{"formula": "monoclinic ordered In0.5Ga1.5O3", "sg": "Cm", "case": "at 1.5 GPa", "xc": "DFT (PBEsol)", "a-axis length [Å]": 11.27, "unit-cell parameter b [Å]": 3.095, "lattice parameter c [Å]": 6.489, "crystallographic density Dx [g cm⁻³]": 6.400, "mean NN distance [Å]": 1.914, "shortest Ga–X distance (X in the first shell) [Å]": 1.805}
{"formula": "tetragonal Ag3CuNi2Sn2", "sg": "P-4m2", "case": "-0.8% biaxial strain in the (001) plane", "xc": "DFT (PBEsol)", "a-axis length [Å]": 4.143, "lattice parameter c [Å]": 7.143, "crystallographic density Dx [g cm⁻³]": 10.05, "mean NN distance [Å]": 2.707, "shortest Sn–X distance (X in the first shell) [Å]": 2.678, "distance from Sn to its farthest first-shell neighbor [Å]": 3.404}